Simulation summary

r²SCAN+rVV10 run on K5NaHg3PbSn2 in Ama2, (001) surface finished: surface energy = 0.29 J/m²
HSE06 run on IrTeO6 in R-3 finished: calculated direct gap Eg^dir = 1.11 eV
r²SCAN run on orthorhombic Ag2LiO4V in Pmn21, no. 31, (1 1 0) face finished: ionization potential = 5.54 eV
r²SCAN run on Cu7O3 in C2/m finished: calculated density = 6.51 g/cc, energy relative to the most stable decomposition products = 44 meV atom⁻¹, cohesive energy (E_coh) = 4.00 eV atom⁻¹, DOS at EF = 0.05 per eV per atom
r²SCAN run on orthorhombic BaBi3Pd5 in Cmcm, no. 63 finished: calculated bandgap = 0.00 eV
r²SCAN run on monoclinic Cu2V3W5 in P21/m, no. 11 finished: average volume per atom = 14.3 Å^3/atom
r²SCAN run on monoclinic Gd2Si2O7 (gadolinium disilicate) in P21/c, no. 14, (1 0 -1) face finished: surface energy = 0.73 J/m²
r²SCAN run on monoclinic GeO3Y in Cc, no. 9 finished: ΔEf = -2.70 eV atom⁻¹
r²SCAN+rVV10, harmonic run on orthorhombic MgCN2 (magnesium carbodiimide) in Cmcm, no. 63 finished: minimum optical phonon frequency at q = 0 (r2SCAN, imaginary given as negative) = 9 cm⁻¹, highest q = 0 phonon frequency from the analytic part of the r2SCAN dynamical matrix = 2252 cm⁻¹, lowest cell-doubling phonon frequency (r2SCAN, negative if imaginary) = 6 cm⁻¹, most negative vibrational frequency with the r2SCAN meta-GGA (0 if all frequencies are real) = 0 cm⁻¹, maximum phonon energy ħω_max (r²SCAN) = 2284 cm⁻¹, ⟨ωph⟩ (r2SCAN) = 598 cm⁻¹
PBEsol+DMFT at 600 K with a fixed double counting run on CuNi2S4 in Fd-3m, double counting: fixed, kelvin: 600 finished: magnetic-ion share of the DMFT DOS at the gap edge where that share is smaller (0 if gapless or if a wide band sets the gap) = 0.00 %
HSE06 run on KCO3 in P21212 finished: calculated bandgap = 6.82 eV
r²SCAN+rVV10 run on FeBi3 in Pnma, (001) surface finished: work function Φ = 3.98 eV